First-principles data

PBEsol gives tristrontium diphosphide (P-3m1, no. 164) a lowest optical phonon frequency at Γ (imaginary shown as negative) of 106.5 1/cm, an average κ$_{L}$ at 300 K of 2.142 W/(m·K), a lattice thermal conductivity perpendicular to the c axis at 300 K of 2.158 W/(m·K), a κ$_{L}$,c(300 K) of 2.111 W/(m·K) and an average lattice thermal conductivity of the isotopically pure crystal at 300 K of 2.145 W/(m·K).

HSE06 predicts that Pb5SnTe6 (C2/m) (+0.75% biaxial strain in the (100) plane) has a lowest optical phonon frequency at Γ (imaginary shown as negative) of -27.90 1/cm.

HSE06 gives the Mo-Ti-Mn compound Mo$_{2}$Ti$_{3}$Mn (R-3m, no. 166) (lattice fixed to that of Ta$_{2}$Ti$_{3}$Mn) a lowest optical phonon frequency at Γ (imaginary shown as negative) of 47.05 1/cm.

PBEsol gives Na$_{3}$H$_{2}$At (I4/mmm, no. 139) a lowest optical phonon frequency at Γ (imaginary shown as negative) of 61.83 1/cm, an average electronic part of the relative permittivity of 3.847, a long-wavelength index of refraction (isotropic average) of 1.961 and a birefringence Δn (n$_{e}$ − n$_{o}$) of 0.019.

PBEsol gives CrB-type yttrium monosilicide a lowest optical phonon frequency at Γ (imaginary shown as negative) of 151.2 1/cm.

PBEsol gives Zr2AuAg (I4/mmm) a lowest optical phonon frequency at Γ (imaginary shown as negative) of 95.90 1/cm, a phonon-limited in-plane resistivity ρ$_{ab}$ at 300 K of 19.54 μΩ·cm, an e-ph resistivity at 300 K (I ∥ c) of 23.41 μΩ·cm, a dimensionless electron–phonon coupling λ$_{el}$-ph of 0.762 and an electron mean free path at 300 K of 3.675 nm.

PBEsol+D3(BJ) predicts that bromine(V) fluoride (Cmc2$_{1}$, no. 36) (4.5 GPa) has a lowest optical phonon frequency at Γ (imaginary shown as negative) of -80.84 1/cm.

HSE06 gives CdZn$_{3}$Se$_{4}$ (cadmium zinc selenide) (P-4m2, no. 115) ((110) plane strained biaxially by +0.75%) a lowest optical phonon frequency at Γ (imaginary shown as negative) of 47.30 1/cm.

PBEsol predicts that cristobalite-type BAsO4 (I-4) (+2.4% biaxial strain in the (110) plane, other dimensions held) has a lowest optical phonon frequency at Γ (imaginary shown as negative) of 186.4 1/cm.

LDA predicts that NbSnS$_{2}$Se$_{2}$ (P-6m2, no. 187) has a lowest optical phonon frequency at Γ (imaginary shown as negative) of 39.86 1/cm.

PET-OMat-S (machine-learned potential) gives the In-Zn compound InZn$_{2}$ (I4/mmm, no. 139) a lowest optical phonon frequency at Γ (imaginary shown as negative) of 40.88 1/cm.

optB88-vdW gives magnesium monoxide (P4$_{2}$/mnm, no. 136) a lowest optical phonon frequency at Γ (imaginary shown as negative) of 100.5 1/cm.

PBEsol predicts that Sn$_{2}$Ge$_{4}$SiC (Fmm2, no. 42) (+2.4% [001] uniaxial strain) has a lowest optical phonon frequency at Γ (imaginary shown as negative) of 70.85 1/cm.

PBEsol predicts that Sr$_{3}$Ca$_{3}$SiS$_{8}$ (R-3m, no. 166) has a lowest optical phonon frequency at Γ (imaginary shown as negative) of 72.02 1/cm.

r2SCAN predicts that PbCd$_{2}$SeTe$_{2}$ (Cm, no. 8) (+1.5% [010] uniaxial strain) has a lowest optical phonon frequency at Γ (imaginary shown as negative) of 23.91 1/cm, an average electronic part of the relative permittivity of 7.467 and a long-wavelength index of refraction (isotropic average) of 2.732.

HISS gives Ga$_{2}$Al$_{2}$As$_{3}$Sb (C2, no. 5) ((001) plane strained biaxially by -3%) a lowest optical phonon frequency at Γ (imaginary shown as negative) of 82.87 1/cm.

LDA gives delta′-niobium(III) nitride (P6$_{3}$/mmc, no. 194) a lowest optical phonon frequency at Γ (imaginary shown as negative) of 184.6 1/cm.

PBEsol gives the Mg-Ti-Cu-In compound MgTiCuIn (P4mm, no. 99) a lowest optical phonon frequency at Γ (imaginary shown as negative) of 95.62 1/cm, a phonon-limited in-plane resistivity ρ$_{ab}$ at 300 K of 40.28 μΩ·cm, an e-ph resistivity at 300 K (I ∥ c) of 50.91 μΩ·cm, a dimensionless electron–phonon coupling λ$_{el}$-ph of 0.456 and an electron mean free path at 300 K of 4.118 nm.

PBEsol predicts that the Hf-Pt-Ni-Cu compound HfPtNiCu (F-43m, no. 216) has a lowest optical phonon frequency at Γ (imaginary shown as negative) of 126.3 1/cm.

PBEsol gives open-framework elemental silicon (Si24) ((010) plane strained biaxially by +0.5%) a lowest optical phonon frequency at Γ (imaginary shown as negative) of 56.11 1/cm.

r2SCAN predicts that the Ca-Ir-Ru-Sn compound CaIrRuSn$_{2}$ (I-4m2, no. 119) has a lowest optical phonon frequency at Γ (imaginary shown as negative) of 72.88 1/cm.

HSE06 gives Zn$_{2}$SSe (I-42d, no. 122) ((110) plane strained biaxially by +1%) a lowest optical phonon frequency at Γ (imaginary shown as negative) of 80.78 1/cm.

r2SCAN predicts that RuPd$_{2}$NiGe$_{2}$ (ruthenium palladium nickel germanide) (P-4m2, no. 115) (+1.5% [001] uniaxial strain, lateral dimensions fixed) has a lowest optical phonon frequency at Γ (imaginary shown as negative) of 69.14 1/cm.

PET-OMat-S (machine-learned potential) gives Hf$_{3}$TiRh$_{4}$As$_{4}$ (hafnium titanium rhodium arsenide) (P-43m, no. 215) a lowest optical phonon frequency at Γ (imaginary shown as negative) of 107.7 1/cm.

PET-OMat-S (machine-learned potential) predicts that Al4BNAs4 (R3m) has a lowest optical phonon frequency at Γ (imaginary shown as negative) of 49.90 1/cm.

r2SCAN gives ZnIn$_{2}$SiO$_{6}$ (R-3, no. 148) a lowest optical phonon frequency at Γ (imaginary shown as negative) of 109.7 1/cm, an average κ$_{L}$ at 300 K of 3.591 W/(m·K), a lattice thermal conductivity perpendicular to the c axis at 300 K of 3.458 W/(m·K), a κ$_{L}$,c(300 K) of 3.856 W/(m·K) and an average lattice thermal conductivity of the isotopically pure crystal at 300 K of 3.599 W/(m·K).

r2SCAN gives Tl2ThSnS4 (P2/m) a lowest optical phonon frequency at Γ (imaginary shown as negative) of 23.84 1/cm.

PBEsol gives the Ti-Ag-Zn compound TiAg$_{2}$Zn (I4/mmm, no. 139) a lowest optical phonon frequency at Γ (imaginary shown as negative) of 119.6 1/cm, a dimensionless electron–phonon coupling λ$_{el}$-ph of 0.308 and an electron mean free path at 300 K of 5.852 nm.

rev-vdW-DF2 predicts that the Sr-Rh-Ga compound SrRh$_{3}$Ga$_{2}$ (P6/mmm, no. 191) has a lowest optical phonon frequency at Γ (imaginary shown as negative) of 55.84 1/cm.

r2SCAN predicts that Ca$_{2}$C (calcium carbide) (Fm-3m, no. 225) has a lowest optical phonon frequency at Γ (imaginary shown as negative) of 227.4 1/cm.

PET-OMat-S (machine-learned potential) predicts that Ba2LiAuAs2 (P-6m2) (+1% biaxial strain in the (10-10) plane) has a lowest optical phonon frequency at Γ (imaginary shown as negative) of 58.60 1/cm.

HISS gives CaCo2SiGe (I4mm) a lowest optical phonon frequency at Γ (imaginary shown as negative) of 206.1 1/cm.